Computed values

formula  space group  case  theory  result  measured
Sc2GaAlN4  Cm  -  CHGNet 0.3.0 (machine-learned potential)  cell volume per atom 10 A^3/atom  -
fluorite-type magnesium fluoride  Fm-3m  -  DFT (PBEsol)  bulk elastic modulus 114 GPa  MgF2 (rutile, P42/mnm): bulk modulus = 101.6 GPa (isothermal, ultrasonic)
Mo2Se3Te  P3m1  +1.5% biaxial strain in the (0001) plane  DFT (LDA)  cell volume per atom 21 A^3/atom  -
GeSi4C  P3m1  -  MACE-MPA-0 (machine-learned potential)  cell volume per atom 17 A^3/atom  -